DFT results

When Hf32C16N (space group R-3m) (no spin) is calculated with r2SCAN, the density is 12.55 g/cm³, the cohesive energy is 7.55 eV/atom and the states at Fermi level is 0.497 per eV per atom.
We ran r2SCAN+rVV10 on orthorhombic PdS₂ and found that its density is 4.95 g/cm³, its energy above competing phases is -31 meV/atom and its cohesive energy is 3.86 eV/atom. Measurements on it find a density of 4.91 g/cm³.
When Mn₁₄FeGa (space group Cmmm, No. 65) is calculated with r2SCAN, the density is 6.51 g/cm³, the energy above competing phases is 31 meV/atom, the cohesive energy is 3.31 eV/atom and the states at Fermi level is 0.65 per eV per atom.
We ran r2SCAN on TbSe₂ (space group P4/nmm, No. 129) and found that its density is 7.63 g/cm³, its energy above competing phases is 33 meV/atom and its states at Fermi level is 0.13 per eV per atom.